Calculated properties

* cesium-intercalated graphite (CsC8) [P6_222, no. 180]: r2SCAN ε_1 at 633 nm -1.3, Im(ε) at 633 nm 0.77